When the niobium vanadium carbide Nb₄VC₅ (space group C2/m) is calculated with MACE-MPA-0 (machine-learned potential), the softest optical mode frequency at q = 0 (negative if unstable) is 123.9 cm^-1.
We ran DFT (PBEsol) on the strontium copper phosphide SrCuP (space group P6̄m2) and found that its softest optical mode frequency at q = 0 (negative if unstable) is 131.8 cm^-1.
We ran SevenNet-l3i5 (machine-learned potential) on K2CuCoH6 (space group P-3m1) and found that its softest optical mode frequency at q = 0 (negative if unstable) is 92.49 cm^-1.
We ran PET-OMAD-S (machine-learned potential) on the zirconium tantalum carbide ZrTa₄C₅ (space group I4/mmm) and found that its softest optical mode frequency at q = 0 (negative if unstable) is 82.53 cm^-1.
We ran DFT (PBEsol) on SnPb₄SSe₄ (space group I4/m) and found that its softest optical mode frequency at q = 0 (negative if unstable) is -88.63 cm^-1.
We ran SevenNet-l3i5 (machine-learned potential) on intermetallic Mn₂CoAl (space group P4mm) and found that its softest optical mode frequency at q = 0 (negative if unstable) is 201.1 cm^-1.
We ran DFT (PBEsol) on the scandium nickel phosphide ScNi₈P₂ (space group C2/m) and found that its softest optical mode frequency at q = 0 (negative if unstable) is 124.1 cm^-1.
When Zn₃SeTe₂ (space group P6₃mc) is calculated with PET-OMat-S (machine-learned potential), the softest optical mode frequency at q = 0 (negative if unstable) is 24.84 cm^-1.
We ran PET-OMat-S (machine-learned potential) on HfZr2Cr2N5 (space group C2/m) and found that its softest optical mode frequency at q = 0 (negative if unstable) is 112.8 cm^-1.
We ran DFT (PBEsol) on the magnesium lead selenide Mg₃Pb₄Se₇ (space group C2/m) and found that its softest optical mode frequency at q = 0 (negative if unstable) is 42.47 cm^-1.
When Ti₃VC₃N (space group R3m) is calculated with PET-OMAD-S (machine-learned potential), the softest optical mode frequency at q = 0 (negative if unstable) is 164.0 cm^-1.
We ran SevenNet-0 (machine-learned potential) on BaTeI (space group Immm) and found that its softest optical mode frequency at q = 0 (negative if unstable) is 34.53 cm^-1.
We ran DFT (PBEsol) on Mo2CoNi2Si4 (space group P-3m1) and found that its softest optical mode frequency at q = 0 (negative if unstable) is 79.49 cm^-1.
We ran SevenNet-0 (machine-learned potential) on intermetallic Ti₃WRu₄ (space group R3̄m) and found that its softest optical mode frequency at q = 0 (negative if unstable) is 84.14 cm^-1.
When HfTi3Mn2 (space group P4/mmm) is calculated with PET-OMat-S (machine-learned potential), the softest optical mode frequency at q = 0 (negative if unstable) is 56.45 cm^-1.
We ran DFT (PBEsol) on intermetallic RhPtNiGa (space group F4̄3m) and found that its softest optical mode frequency at q = 0 (negative if unstable) is 134.1 cm^-1.
We ran DFT (PBEsol) on the tungsten molybdenum vanadium oxide W₂MoVO₈ (space group Cmm2) and found that its softest optical mode frequency at q = 0 (negative if unstable) is 133.3 cm^-1.
We ran DFT (PBEsol) on MnNiSn (space group F-43m) and found that its softest optical mode frequency at q = 0 (negative if unstable) is 185.6 cm^-1.
We ran rVV10 on AuCoF6 (space group P-1) and found that its softest optical mode frequency at q = 0 (negative if unstable) is 93.13 cm^-1.
When VSCl (space group C2/m) is calculated with rVV10, the softest optical mode frequency at q = 0 (negative if unstable) is 104.4 cm^-1.
When the niobium ruthenium germanide NbRu₃Ge₂ (space group P4/mmm) is calculated with MACE-MPA-0 (machine-learned potential), the softest optical mode frequency at q = 0 (negative if unstable) is 69.73 cm^-1.
When V2WFe (space group Fm-3m) is calculated with DFT (PBEsol), the softest optical mode frequency at q = 0 (negative if unstable) is 232.8 cm^-1.
We ran DFT (PBEsol) on Sr3Cu2Ga7 (space group C2/m) and found that its softest optical mode frequency at q = 0 (negative if unstable) is 71.44 cm^-1.
We ran PET-OMat-S (machine-learned potential) on intermetallic MoCo₂Al (space group P4/mmm) and found that its softest optical mode frequency at q = 0 (negative if unstable) is 174.2 cm^-1.
We ran SevenNet-l3i5 (machine-learned potential) on the magnesium yttrium nitride MgY₃N (space group R3̄c) (remark: doubtful) and found that its softest optical mode frequency at q = 0 (negative if unstable) is 22.76 cm^-1.
When Ga₄Se₃Te₃ (space group Cm) is calculated with PET-OMAD-S (machine-learned potential), the softest optical mode frequency at q = 0 (negative if unstable) is 39.10 cm^-1.
When the magnesium cadmium zinc sulfide MgCdZnS₃ (space group P6₃mc) is calculated with DFT (PBEsol), the softest optical mode frequency at q = 0 (negative if unstable) is 27.21 cm^-1.
When BaNi2Si (space group R-3m) is calculated with MACE-MPA-0 (machine-learned potential), the softest optical mode frequency at q = 0 (negative if unstable) is 52.21 cm^-1.
When Sc₂TeSe (space group R3̄m) is calculated with PET-OMAD-S (machine-learned potential), the softest optical mode frequency at q = 0 (negative if unstable) is 128.5 cm^-1.
We ran DFT (PBEsol) on intermetallic ScPtNiGa (space group P6₃mc) and found that its softest optical mode frequency at q = 0 (negative if unstable) is 70.62 cm^-1.
When the yttrium indium nitride Y₆In₂N (space group Fm3̄m) is calculated with PET-OMat-S (machine-learned potential), the softest optical mode frequency at q = 0 (negative if unstable) is 59.84 cm^-1.
When intermetallic Zr₈Cu (space group I4/mmm) is calculated with MEAM (force field), the softest optical mode frequency at q = 0 (negative if unstable) is 87.97 cm^-1.